{"formula": "anatase (TiO2)", "case": "Mn at an interstitial site (Mn_{i}), with the pure elements as reservoirs", "xc": "rev-vdW-DF2 with HSE06 band edges", "remark": "a lower state may be missing; not checked against measurements", "defect formation energy with EF halfway between the VBM and CBM [eV]": -3.28, "most stable charge state with the Fermi level at midgap [e]": 4}
{"formula": "beta-Si3N4", "sg": "P63/m", "case": "Al on Si's site next to interstitial H, charge -1, spin 1/2, about Cs symmetry, nucleus: Al with 4 N at 1.83 to 1.84 Å, part of the defect, 2.59 Å from the atom with the most spin", "xc": "DD-PBE0 on HSE06 geometries", "remark": "this charge is never the stable one", "e²qQ/h of ²⁷Al [MHz]": 2.68, "N↑ − N↓ in the atom's Voronoi cell [electrons]": -0.002}
{"formula": "amorphous InGaZnO4", "case": "O atom (neighbours Ga at 1.81 Å (which has 4 O), Zn at 1.94 Å (4 O), Zn at 2.01 Å (3 O), Zn at 2.46 Å (5 O); 2.49 Å from the defect) at interstitial H (charge -1; as H on metal; nearest metals Zn at 1.7 Å, Zn at 1.8 Å, Ga at 3.0 Å, Ga at 3.0 Å and Zn at 3.2 Å)", "xc": "LAK on r²SCAN geometries", "remark": "such values missed their lab check; a learned potential made the glass; usually not the lowest form at this charge; the sign means little, as η is near 1", "NQCC C_Q for ¹⁷O [MHz]": 2.94, "asymmetry ηQ of the quadrupole coupling tensor": 0.89}
{"formula": "bare W(110) surface", "case": "reaction Mo(CO)6 → Mo(CO)5* + CO* at a full inhibitor layer of trimethylamine (bound by NMe3 → C3H8N* + ½ H2; 3.4 per nm²), 1.48 nm² cell, gas at 10 Pa", "xc": "transition-state theory on rev-vdW-DF2//r²SCAN+rVV10", "remark": "not checked against measurements; from a constrained structure, not a true saddle; other bonds change too; the inhibitors move aside, over an unknown barrier; the top may be a constrained point on the way into the layer; with estimated vibrations", "Arrhenius activation energy of the reaction from the adsorbed state at 250 °C [eV]": 0.86, "lg(k/s⁻¹) for the reaction starting from the adsorbed state, 250 °C": 2.1, "base-10 logarithm of the reverse rate coefficient in s⁻¹ at 250 °C": -27.5, "log10 γ (γ = reaction probability per collision) at 250 °C": -11.5}